DFT results

According to DFT (LDA), monoclinic Zn2HgCdTe2Se2 (Cm) (remark: doubtful: it includes the strain energy of another functional's geometry) has a CdHgZn2Te4–CdHgZn2Se4 mixing energy (Cm endmembers as reference) of 11.95 meV/atom.